DFT results

ZnGe<sub>2</sub>O<sub>5</sub> in No. 2 by rigid-ion Morse (force field) → compression modulus 106 GPa
GeSn<sub>5</sub>N<sub>8</sub> in No. 216, -1.5% strain applied along the [001] axis by SCAN (remark: doubtful) → m<sub>h</sub>* (harmonic average over directions) 0.761 m_0